Cl on a Sc site at the Σ3 (112)[1-10] symmetric tilt grain boundary of L1_2-ordered Al3Sc, solute replacing Sc at 0.3 Å from the GB plane, coverage of 1 atom per 1.64 nm² | DFT (r2SCAN) (remark: not checked against measurements; the solute relaxes over 1 Å off that site) | segregation energy from a substitutional site in bulk Al3Sc (negative if bound): -1.72 eV
Al3Sc(111)/SiO2(0001) coincidence interface (α-quartz, O-terminated), S on Sc site, substituting for Sc 0.9 Å from the interface plane, one solute atom per 0.87 nm², matched at 3:4 surface cells, rotated by 30°, SiO2 strained by 1.7% and 1.7% | DFT (r2SCAN) (remark: not checked against measurements; an idealized interface, with no sites tried inside the SiO2; the partner has distorted; a lower structure may exist; the solute relaxes over 1 Å off that site) | segregation energy from a substitutional site in bulk Al3Sc (negative if bound): -1.96 eV
Sc substituting for Al at the coincidence interface of Al3Sc(111) with two sheets of graphene, one antisite defect per 0.87 nm², 3:16 surface-cell match, 30° rotation, graphene strains of 1.8% and 1.8% | r²SCAN+rVV10 (remark: not checked against measurements; an idealized interface, with no sites tried inside the graphene; the antisite atom relaxes over 1 Å off that site) | segregation energy from a substitutional site in bulk Al3Sc (negative if bound) (most stable site): -1.20 eV
Si substituting for Sc at the coincidence interface of Al3Sc(111) with Ta-terminated WC-type TaN(0001), one solute atom per 0.87 nm², matched at 1:4 surface cells, rotated by 0°, TaN strained by -1.6% and -1.6% | DFT (PBEsol) (remark: not checked against measurements; an idealized interface, with no sites tried inside the TaN) | segregation energy from a substitutional site in bulk Al3Sc (negative if bound) (most stable site): -1.06 eV
S_Al at the Al3Sc(111)//Ru(0001) CSL interface, substituting on the most compressed Al site, one solute atom per 0.87 nm², matched at 3:13 surface cells, rotated by 16.1°, Ru strained by 2.7% and 2.7% | DFT (r2SCAN) (remark: not checked against measurements; an idealized interface, with no sites tried inside the Ru; the two sides sheared, so it depends on the coverage; the solute relaxes over 1 Å off that site) | segregation energy from a substitutional site in bulk Al3Sc (negative if bound): -0.28 eV
Cu substituting for Sc at the Al3Sc(111)/N-terminated TiN(111) coincidence interface, areal solute density 1/0.87 nm⁻², commensurate 1:4 surface cells, θ = 0°, ε(TiN) = -3.4%, -3.4% | RPBE (remark: not checked against measurements; an idealized interface, with no sites tried inside the TiN) | segregation energy from a substitutional site in bulk Al3Sc (negative if bound) (most stable site): -0.38 eV
Sc substituting for Al at the coincidence interface of Al3Sc(111) with Si-terminated 3C-SiC(111), interface area per antisite atom 1.16 nm², commensurate at 4:13 surface cells, 13.9° twist, SiC strains 4.1% / 4.1% | RPBE (remark: not checked against measurements; an idealized interface, with no sites tried inside the SiC) | segregation energy from a substitutional site in bulk Al3Sc (negative if bound) (most stable site): -1.61 eV
S_Al at the Al3Sc(111)//Ti(0001) CSL interface, area per solute 0.87 nm², surface cell ratio 1:4, relative rotation 0°, residual Ti strain -1.6% / -1.6% | RPBE (remark: not checked against measurements; an idealized interface, with no sites tried inside the Ti) | segregation energy from a substitutional site in bulk Al3Sc (negative if bound) (most stable site): -1.17 eV